Relaxed structures from a DFT study of Si3H8 adsorbed on Si-terminated TaSi2(10-12) precovered with 7.9 CH3 per nm²

They can include metastable forms and reference structures, such as a clean host or a free molecule. Learned potentials proposed many of the starting structures, and made any amorphous part.

A slab (C12H44Si63Ta27), relaxed in rev-vdW-DF2 with the first 45 atoms held:
146
Lattice="14.3049 0 0 -4.6427 10.6756 0 0 0 27.5" pbc="T T F"
Si 10.787 1.638 6
Si 6.519 2.264 6.038
Si -0.298 5.197 6
Si 9.74 5.822 6.038
Si 2.923 8.755 6
Si -1.344 9.381 6.038
Si 13.721 0.529 6.488
Si 2.636 4.087 6.488
Si 5.857 7.646 6.488
Ta 8.317 0.564 6.88
Si 4.068 1.101 6.86
Ta 11.538 4.123 6.88
Si 7.289 4.66 6.86
Ta 0.454 7.681 6.88
Si 10.509 8.218 6.86
Ta 0.257 3.004 7.31
Ta 3.478 6.563 7.31
Ta 6.698 10.121 7.31
Ta 1.67 0.107 7.74
Ta 4.891 3.665 7.74
Ta 8.112 7.224 7.74
Si 9.069 3.049 7.759
Si -2.015 6.607 7.759
Si 1.205 10.166 7.759
Si 12.182 1.921 8.132
Si 1.098 5.48 8.132
Si 4.319 9.038 8.132
Si 6.761 2.045 8.581
Si 2.493 2.671 8.62
Si 9.981 5.604 8.581
Si 5.714 6.229 8.62
Si -1.103 9.162 8.581
Si 8.935 9.788 8.62
Si 9.695 0.936 9.069
Si -1.389 4.494 9.069
Si 1.831 8.053 9.069
Si 0.042 1.508 9.442
Si 3.263 5.067 9.442
Si 6.483 8.625 9.442
Ta 4.291 0.971 9.461
Ta 7.512 4.53 9.461
Ta 10.733 8.088 9.461
Ta 10.536 3.411 9.891
Ta -0.548 6.97 9.891
Ta 2.672 10.528 9.891
Si 5.048 3.466 10.289
Ta 0.877 4.09 10.316
Si 8.31 7.057 10.332
Ta 4.074 7.643 10.253
Si -2.831 10.556 10.301
Ta 11.969 0.521 10.367
Si 8.178 2.304 10.695
Si 11.404 5.89 10.69
Si 0.325 9.431 10.685
Si 1.69 6.672 11.142
Si 5.898 6.026 11.181
Si 4.888 10.235 11.16
Si 2.698 2.492 11.274
Si 12.774 3.072 11.268
Si 9.101 9.595 11.468
Si 5.681 1.429 11.704
Si 8.871 4.955 11.722
Si -2.242 8.49 11.894
Ta 6.639 8.536 11.945
Ta 0.342 1.426 11.963
Ta 3.506 4.989 11.951
Si -0.741 5.528 12.14
Si 10.371 1.916 12.199
Si 2.561 9.025 12.215
Ta 3.361 0.245 12.275
Ta 6.537 3.835 12.325
Ta 9.744 7.305 12.544
Ta 11.117 4.469 12.782
Si 4.32 7.402 12.811
Ta 7.934 0.894 12.942
Si 1.166 4.164 12.921
Ta 0.14 8.039 12.863
Si 7.278 6.351 13.149
Si 11.896 0.176 13.151
Si 4.226 2.792 13.237
Si -3.581 10.026 13.34
Si 8.811 3.241 13.489
Si 0.995 10.44 13.473
Si 2.084 6.437 13.731
Si -2.182 6.73 13.723
Si 4.937 9.612 13.722
H 11.879 2.732 14.204
Si 0.059 2.576 14.295
H -1.623 4.392 14.4
H 6.277 4.288 14.501
C 6.492 5.395 14.631
C 12.662 3.325 14.719
C 9.29 7.474 14.814
H 10.385 4.829 14.854
H 5.516 5.839 14.873
H 0.03 7.923 14.916
H 8.552 8.281 14.949
C 9.612 4.028 15.033
C 12.183 0.314 15.057
C 4.242 2.408 15.118
C -3.286 9.985 15.223
C 8.157 1.089 15.268
H 8.842 6.584 15.28
H 13.118 0.791 15.36
H 3.579 1.586 15.413
H 5.272 2.098 15.365
H 10.147 7.719 15.447
H 7.552 9.959 15.44
H 1.882 0.236 15.487
H 11.342 0.839 15.535
H 7.14 5.432 15.518
H -2.649 9.141 15.507
H 7.5 1.901 15.629
H 8.866 4.569 15.629
C 2.416 6.047 15.578
C -1.974 6.557 15.633
H 5.876 8.3 15.64
C 5.066 9.041 15.556
H 9.167 1.296 15.657
H 3.992 3.303 15.71
H 10.073 3.253 15.657
H 3.153 5.238 15.688
H 7.817 0.17 15.763
H 12.415 3.346 15.793
H -1.024 6.03 15.82
H 1.94 9.325 15.838
H -4.213 9.933 15.81
H 4.123 8.558 15.853
C 0.819 2.551 16.046
Si 0.518 8.92 16.016
H 1.893 2.356 16.087
H 1.484 5.73 16.074
H 11.515 5.978 16.092
H 2.807 6.934 16.1
H -0.379 10.105 16.079
H -1.922 7.517 16.162
H 5.257 9.862 16.259
H 0.636 3.539 16.499
H 0.309 1.803 16.675
Si 0.38 7.975 18.205
H -0.831 7.12 18.402
H 3.522 7.554 18.587
H 2.314 5.448 18.686
H 0.181 9.214 19.031
Si 2.275 6.889 19.072
H 2.239 6.981 20.564

A slab (C12H36Si60Ta27), relaxed in rev-vdW-DF2 with the first 45 atoms held:
135
Lattice="14.3049 0 0 -4.6427 10.6756 0 0 0 27.5" pbc="T T F"
Si 10.787 1.638 6
Si 6.519 2.264 6.038
Si -0.298 5.197 6
Si 9.74 5.822 6.038
Si 2.923 8.755 6
Si -1.344 9.381 6.038
Si 13.721 0.529 6.488
Si 2.636 4.087 6.488
Si 5.857 7.646 6.488
Ta 8.317 0.564 6.88
Si 4.068 1.101 6.86
Ta 11.538 4.123 6.88
Si 7.289 4.66 6.86
Ta 0.454 7.681 6.88
Si 10.509 8.218 6.86
Ta 0.257 3.004 7.31
Ta 3.478 6.563 7.31
Ta 6.698 10.121 7.31
Ta 1.67 0.107 7.74
Ta 4.891 3.665 7.74
Ta 8.112 7.224 7.74
Si 9.069 3.049 7.759
Si -2.015 6.607 7.759
Si 1.205 10.166 7.759
Si 12.182 1.921 8.132
Si 1.098 5.48 8.132
Si 4.319 9.038 8.132
Si 6.761 2.045 8.581
Si 2.493 2.671 8.62
Si 9.981 5.604 8.581
Si 5.714 6.229 8.62
Si -1.103 9.162 8.581
Si 8.935 9.788 8.62
Si 9.695 0.936 9.069
Si -1.389 4.494 9.069
Si 1.831 8.053 9.069
Si 0.042 1.508 9.442
Si 3.263 5.067 9.442
Si 6.483 8.625 9.442
Ta 4.291 0.971 9.461
Ta 7.512 4.53 9.461
Ta 10.733 8.088 9.461
Ta 10.536 3.411 9.891
Ta -0.548 6.97 9.891
Ta 2.672 10.528 9.891
Si 5.062 3.463 10.3
Ta 0.873 4.092 10.277
Si 8.305 6.999 10.335
Ta 4.08 7.627 10.257
Si -2.84 10.563 10.291
Ta 11.969 0.533 10.405
Si 8.154 2.33 10.674
Si 11.389 5.853 10.728
Si 0.309 9.43 10.666
Si 12.8 3.129 11.119
Si 1.696 6.641 11.121
Si 2.718 2.491 11.24
Si 5.903 6.008 11.206
Si 4.942 10.245 11.18
Si 9.079 9.601 11.461
Si 5.642 1.382 11.745
Si -2.267 8.491 11.82
Ta 0.354 1.471 11.943
Si 8.912 4.901 11.909
Ta 3.496 4.984 11.951
Ta 6.643 8.487 11.972
Si 10.264 1.925 12.134
Si -0.676 5.449 12.176
Si 2.493 9.002 12.159
Ta 3.306 0.246 12.293
Ta 6.544 3.783 12.357
Ta 9.701 7.327 12.552
Ta 7.887 0.841 12.753
Si 1.216 4.001 12.84
Si 4.264 7.346 12.836
Ta 0.08 7.97 12.761
Ta 11.276 4.341 12.936
Si 12.347 1.2 13.155
Si 4.159 2.802 13.241
Si 7.274 6.311 13.171
Si -3.628 10.026 13.337
Si -2.206 6.748 13.534
Si 0.92 10.305 13.525
Si 8.821 3.096 13.746
Si 1.952 6.389 13.726
Si 4.721 9.538 13.711
Si -0.768 3.209 13.892
H 6.237 4.247 14.488
C 6.532 5.336 14.645
H 7.384 9.923 14.734
C 12.01 0.344 14.83
H 7.565 0.814 14.846
H 5.588 5.817 14.945
C 9.375 7.34 14.854
H -0.289 8.032 14.877
C 6.511 0.395 15.002
C -1.251 7.433 15.04
C 3.698 2.498 15.09
H 8.617 8.088 15.145
H 11.034 0.646 15.236
C 11.294 4.443 15.249
H 9.009 6.369 15.222
C -3.557 10.188 15.245
H 2.705 2.935 15.27
H 3.664 1.439 15.383
H 0.863 0.563 15.469
H 12.795 0.627 15.545
H 5.957 1.214 15.475
H 7.23 5.302 15.491
H 10.275 7.545 15.452
H 10.457 5.078 15.569
C 2.267 6.044 15.587
H -1.873 8.116 15.63
C 4.747 9.126 15.598
H -2.522 10.005 15.577
H 4.418 3.021 15.741
C -0.292 3.062 15.74
C 8.628 3.083 15.663
H 11.161 3.46 15.724
H -2.113 4.878 15.708
H 3.18 5.451 15.749
H -0.927 6.595 15.673
H 2.047 10.269 15.735
H 5.603 8.473 15.832
H 10.071 9.544 15.819
H 0.644 2.499 15.854
H 7.589 2.824 15.91
H 3.827 8.593 15.878
H 1.42 5.498 16.029
H 9.281 2.295 16.07
H 2.365 6.999 16.128
H 8.891 4.018 16.171
H -0.126 4.069 16.152
H 4.821 10.034 16.214
H -1.075 2.589 16.347
